Computed values

Task: estimate the HSE06@PBE result for the (11-20) face of LiGaAsI in R3m (d_slab = 10.4 Å).
Answer: theoretical E_gap 1.70 eV

Q: What does r2SCAN give for the (001) face of W2MoSi4Ge2 in C2 (d_slab = 20.1 Å) (remark: doubtful: it includes the strain energy of another functional's geometry)?
A: The surface energy γ is 1.58 J/m².

Q: What does PW91 give for a 2D sheet of HfPtSe4 (remark: doubtful: it includes the strain energy of another functional's geometry)?
A: The ΔHf is -0.81 eV/atom.

Task: estimate the PBEsol result for the (111) surface of diamond-cubic Ge in Fd-3m (6.7 Å film, hydrogen-capped).
Answer: ionization energy 4.63 eV

Q: What does PBEsol give for the Zn_Al defect in GaAlPAs in Pmm2 (substituted fraction x = 1/8)?
A: The substitution energy E_sub is 1.13 eV.

Task: estimate the PBEsol+D3(BJ) result for the (11-20) face of α-lithium aluminate in R-3m (d_slab = 8.5 Å) (remark: doubtful: it includes the strain energy of another functional's geometry).
Answer: surface energy γ 2.89 J/m²

Q: What does r²SCAN+D3(BJ)-ATM give for the Bi_S defect (next to 3 Sn) in HfSn3S8 in R-3m (substituted fraction x = 1/32) (remark: doubtful)?
A: The M_tot per cell is 0.500 Bohr magnetons and the largest single-site spin moment (m_max) is 0.032 Bohr magnetons.

Task: estimate the PBEsol result for TiV2Fe3 in P-3m1.
Answer: D_calc 7.487 g/cm3, average nearest-neighbor distance 2.446 Å, cell parameter a 4.046 Å, c-axis lattice parameter 4.963 Å, mean interatomic distance between titanium and its 8 nearest neighbouring atoms 2.485 Å and mean interatomic distance between vanadium and its 8 nearest neighbouring atoms 2.476 Å